{"formula": "Na2OsBr6 (sodium osmium bromide)", "sg": "Fm-3m", "xc": "MACE-MPA-0 (machine-learned potential)", "volume [Å³ per atom]": 32}